[r²SCAN+rVV10] MgMnTe4 in P21/c: field gradient Vzz (Mg) = 0.24 ×10²¹ V/m², field gradient's asymmetry (Mg) = 0.61, quadrupole coupling size (Mg) = 1.18 MHz, highest NQR line (Mg) = 0.332 MHz, field gradient Vzz (Mn) = 0.71 ×10²¹ V/m², field gradient's asymmetry (Mn) = 0.07
[r2SCAN] Y2Ge2Bi in P4/mbm: field gradient Vzz (Y) = 6.23 ×10²¹ V/m², field gradient's asymmetry (Y) = 0.21, field gradient Vzz (Ge) = -11.1 ×10²¹ V/m², field gradient's asymmetry (Ge) = 0.17, quadrupole coupling size (Ge) = 52.6 MHz, highest NQR line (Ge) = 8.75 MHz
[r2SCAN] HfRhIr in P63/mmc: field gradient Vzz (Hf) = 9.08 ×10²¹ V/m², field gradient's asymmetry (Hf) = 0.00, quadrupole coupling size (Hf) = 740 MHz, highest NQR line (Hf) = 159 MHz, field gradient Vzz (Rh) = 12.8 ×10²¹ V/m², field gradient's asymmetry (Rh) = 0.00
[r²SCAN+rVV10] RbHIBr in Pm: field gradient Vzz (Rb) = -0.90 ×10²¹ V/m², field gradient's asymmetry (Rb) = 0.68, quadrupole coupling size (Rb) = 2.89 MHz, highest NQR line (Rb) = 1.55 MHz, field gradient Vzz (H) = 0.54 ×10²¹ V/m², field gradient's asymmetry (H) = 0.00
[r2SCAN] Sr2Rh5InB2 in P4/mbm: field gradient Vzz (Sr) = 15.7 ×10²¹ V/m², field gradient's asymmetry (Sr) = 0.24, quadrupole coupling size (Sr) = 116 MHz, highest NQR line (Sr) = 19.2 MHz, field gradient Vzz (In) = 8.73 ×10²¹ V/m², field gradient's asymmetry (In) = 0.00
[r2SCAN] YCo2Al in Pmma: field gradient Vzz (Y) = 4.25 ×10²¹ V/m², field gradient's asymmetry (Y) = 0.20, field gradient Vzz (Al) = 1.51 ×10²¹ V/m², field gradient's asymmetry (Al) = 0.20, quadrupole coupling size (Al) = 5.34 MHz, highest NQR line (Al) = 1.59 MHz
[r²SCAN+rVV10] Pb2SbI in R-3m: field gradient Vzz (Pb) = 9.75 ×10²¹ V/m², field gradient's asymmetry (Pb) = 0.00, field gradient Vzz (Sb) = -5.33 ×10²¹ V/m², field gradient's asymmetry (Sb) = 0.00, quadrupole coupling size (Sb) = 70.0 MHz, highest NQR line (Sb) = 21.0 MHz
[r²SCAN+U+rVV10] K2CdMnBr6 in P21/c: field gradient Vzz (K) = -0.60 ×10²¹ V/m², field gradient's asymmetry (K) = 0.26, quadrupole coupling size (K) = 0.877 MHz, highest NQR line (K) = 0.443 MHz, field gradient Vzz (Cd) = 1.24 ×10²¹ V/m², field gradient's asymmetry (Cd) = 0.31